DFT results

At the PET-MAD-S 1.6 (machine-learned potential) level, LiGeBiSe₃ in P3m1 (ordered P3m1 structure with 50% unlike-atom pairs) shows a total energy minus that of the P3m1 configuration in which 33% of pairs are unlike of -0.405 meV/atom. At the OFR2 level, Pt3SeS3Te2 in P3m1 (P3m1 order with 67% unlike pairs) (remark: doubtful: it includes the strain energy of another functional's geometry) shows a total energy minus that of the P3m1 configuration in which 33% of pairs are unlike of -7.100 meV/atom. At the GGA-PBEsol level, Ga₃PAsSb in P3m1 (ordered P3m1 structure with 8% unlike-atom pairs) shows a total energy minus that of the P3m1 configuration in which 33% of pairs are unlike of -1.286 meV/atom. At the r2SCAN-L level, Sn₃S₂Se₂Te₂ in P3m1 (ordered P3m1 structure with 0% unlike-atom pairs) (remark: doubtful: it includes the strain energy of another functional's geometry) shows a total energy minus that of the P3m1 configuration in which 33% of pairs are unlike of -4.466 meV/atom.